DFT results

MS-PBEl run on RhSn2, slab model of the (101) surface, slab thickness of about 11 Å finished: DOS within ~0.2 eV of E_F = 0.551 states/eV per atom
DFT (r2SCAN) run on NiAu2, slab model of the (001) surface, slab thickness of about 13 Å finished: net magnetic moment μ = 0.2 μB/atom